DFT results

clean (110)-oriented molybdenum surface, one impact of a neutral 50 eV Ar atom, incidence angle 75° from the surface normal, impact parameters 1.79 and 1.24 Å to two top-layer Mo atoms, slab at 0 K, depth measured from the topmost host atom, positive inward by r2SCAN molecular dynamics (remark: one trajectory, not a mean) → instantaneous separation r between the projectile and its nearest neighbour at 0.8 fs 4.28 Å, instantaneous separation r between the projectile and its nearest neighbour at 5 fs 4.23 Å, instantaneous separation r between the projectile and its nearest neighbour at 9.2 fs 4.13 Å, instantaneous separation r between the projectile and its nearest neighbour at 13.4 fs 3.79 Å, instantaneous separation r between the projectile and its nearest neighbour at 17.6 fs 3.54 Å, instantaneous separation r between the projectile and its nearest neighbour at 21.7 fs 3.40 Å
free-standing SLG, one impact of a neutral 5 eV Cl atom, 0° off-normal, 0 K slab, initial line of flight 1.10 and 1.11 Å from two C atoms of the top layer, depth z positive into the slab from the outermost host atom by r2SCAN molecular dynamics (remark: one trajectory, not a mean) → instantaneous separation r between the projectile and its nearest neighbour at 1.3 fs 3.46 Å, instantaneous separation r between the projectile and its nearest neighbour at 12.2 fs 2.86 Å, instantaneous separation r between the projectile and its nearest neighbour at 24.9 fs 2.27 Å, instantaneous separation r between the projectile and its nearest neighbour at 36.4 fs 2.02 Å, instantaneous separation r between the projectile and its nearest neighbour at 54.5 fs 2.29 Å, instantaneous separation r between the projectile and its nearest neighbour at 80.5 fs 3.25 Å
bare amorphous Al2O3, one impact of a neutral 5 eV H atom, normally incident, aimed 0.79 Å from O at depth 0.6 Å and 0.88 Å from Al at depth 1.2 Å, substrate temperature 0 K, depths relative to the highest substrate atom, negative above it by r2SCAN molecular dynamics (remark: one trajectory, not a mean; a learned potential made the glass) → instantaneous separation r between the projectile and its nearest neighbour at 12.9 fs 1.36 Å, instantaneous separation r between the projectile and its nearest neighbour at 15.3 fs 1.92 Å, instantaneous separation r between the projectile and its nearest neighbour at 17.7 fs 2.18 Å, instantaneous separation r between the projectile and its nearest neighbour at 20 fs 2.42 Å, instantaneous separation r between the projectile and its nearest neighbour at 22.3 fs 2.78 Å
β-phase Si3N4(0001), clean and reconstructed, one impact of a neutral 25 eV N atom, normally incident, aimed 1.78 Å from N at depth 0.8 Å and 0.46 Å from Si at depth 1.9 Å, substrate temperature 0 K, depths relative to the highest substrate atom, negative above it by r2SCAN molecular dynamics (remark: one trajectory, not a mean) → instantaneous separation r between the projectile and its nearest neighbour at 0.5 fs 3.06 Å, instantaneous separation r between the projectile and its nearest neighbour at 3.9 fs 2.57 Å, instantaneous separation r between the projectile and its nearest neighbour at 7.3 fs 2.17 Å, instantaneous separation r between the projectile and its nearest neighbour at 10.7 fs 1.75 Å, instantaneous separation r between the projectile and its nearest neighbour at 14.8 fs 1.18 Å, instantaneous separation r between the projectile and its nearest neighbour at 15.3 fs 1.16 Å
Si(100)-(2×1), with one Br on each dimer atom, one impact of a neutral 50 eV Ar atom, incident at 75° from the normal, on a line that passes 1.18 Å from Br 2.1 Å above the top and 0.66 Å from Br 2.1 Å above the top, slab at 0 K, depths below the host's highest atom, negative above it by r2SCAN molecular dynamics (remark: one trajectory, not a mean) → instantaneous separation r between the projectile and its nearest neighbour at 164.8 fs 4.13 Å
rearranged form of amorphous SiO2 with OH, one impact of a neutral 25 eV Ar atom, incident along the normal, on a line that passes 1.06 Å from O 2.2 Å below the top and 1.50 Å from Si 2.4 Å below the top, slab at 0 K, depths below the host's highest atom, negative above it by r2SCAN molecular dynamics (remark: one trajectory, not a mean; a learned potential made the glass) → instantaneous separation r between the projectile and its nearest neighbour at 36 fs 2.03 Å, instantaneous separation r between the projectile and its nearest neighbour at 46.5 fs 1.98 Å, instantaneous separation r between the projectile and its nearest neighbour at 87 fs 2.34 Å, instantaneous separation r between the projectile and its nearest neighbour at 147 fs 2.32 Å, instantaneous separation r between the projectile and its nearest neighbour at 180 fs 2.27 Å, instantaneous separation r between the projectile and its nearest neighbour at 229.5 fs 3.86 Å
hydroxylated monoclinic HfO2 (-111) with terminal and bridging OH densities of 2.3 and 2.3 nm⁻², one impact of a neutral 25 eV Ar atom, normal-incidence trajectory, lateral offset 0.89 Å from O (1.8 Å below top) and 1.97 Å from O (1.3 Å below top), T = 0 K, depths from the top host atom (positive into the slab) by r2SCAN molecular dynamics (remark: one trajectory, not a mean) → instantaneous separation r between the projectile and its nearest neighbour at 1.2 fs 3.69 Å, instantaneous separation r between the projectile and its nearest neighbour at 7.1 fs 3.33 Å, instantaneous separation r between the projectile and its nearest neighbour at 13 fs 2.83 Å, instantaneous separation r between the projectile and its nearest neighbour at 18.9 fs 2.24 Å, instantaneous separation r between the projectile and its nearest neighbour at 26.3 fs 1.76 Å, instantaneous separation r between the projectile and its nearest neighbour at 33.4 fs 1.84 Å
single layer of WSe2, one impact of a neutral 25 eV H atom, perpendicular impact aimed 0.51 Å off the topmost Se and 1.48 Å off W 1.7 Å under the top, slab held at 0 K, depths counted downward from the highest host atom, negative above it by r2SCAN molecular dynamics (remark: the pseudopotentials make the closest collision's repulsion too low; one trajectory, not a mean) → instantaneous separation r between the projectile and its nearest neighbour at 0.1 fs 3.15 Å, instantaneous separation r between the projectile and its nearest neighbour at 1 fs 2.53 Å, instantaneous separation r between the projectile and its nearest neighbour at 1.9 fs 1.92 Å, instantaneous separation r between the projectile and its nearest neighbour at 2.9 fs 1.32 Å, instantaneous separation r between the projectile and its nearest neighbour at 4.1 fs 0.82 Å, instantaneous separation r between the projectile and its nearest neighbour at 5.2 fs 1.29 Å